Computed values

SnSiGe$_4$N$_8$ (Pm, monoclinic); RPBE (remark: doubtful); directional harmonic mean hole mass ⟨1/m$_h$*⟩⁻¹: 4.316 m_0
Cd6Hg2SSeTe6 (R3m); GLLB-SC; directional harmonic mean hole mass ⟨1/m$_h$*⟩⁻¹: 0.156 m_0
Sc$_3$AlGa$_2$N$_6$ (C2/m, monoclinic); RPBE; directional harmonic mean hole mass ⟨1/m$_h$*⟩⁻¹: 0.273 m_0
Al$_8$Te$_2$Se$_3$S$_3$ (P3m1, trigonal); PBE+D3(BJ); directional harmonic mean hole mass ⟨1/m$_h$*⟩⁻¹: 0.312 m_0
Rh2O3(II)-type indium sesquioxide; r²SCAN (remark: doubtful); directional harmonic mean hole mass ⟨1/m$_h$*⟩⁻¹: 2.041 m_0
Na4SeSO8 (F222); LDA (remark: doubtful); directional harmonic mean hole mass ⟨1/m$_h$*⟩⁻¹: 3.967 m_0
Hf3ZrS5Se3 (Pm); rev-vdW-DF2; directional harmonic mean hole mass ⟨1/m$_h$*⟩⁻¹: 0.289 m_0
ScGa$_3$O$_6$ (R$\bar{3}$, rhombohedral); PBE (remark: doubtful); directional harmonic mean hole mass ⟨1/m$_h$*⟩⁻¹: 2.209 m_0
ordered Hf$_{0.8}$Zr$_{0.2}$Se$_2$ (C2/m, monoclinic), two-dimensional crystal, 2-layer stack; PBE+D3(BJ); directional harmonic mean hole mass ⟨1/m$_h$*⟩⁻¹: 0.178 m_0
MoW3O8 (P-6m2); revPBE; directional harmonic mean hole mass ⟨1/m$_h$*⟩⁻¹: 0.523 m_0
SbI$_3$F$_8$ (P$\bar{1}$, triclinic); LDA (remark: doubtful); directional harmonic mean hole mass ⟨1/m$_h$*⟩⁻¹: 3.491 m_0
SnGeSSe (R3m, rhombohedral); PBE (remark: doubtful); directional harmonic mean hole mass ⟨1/m$_h$*⟩⁻¹: 0.270 m_0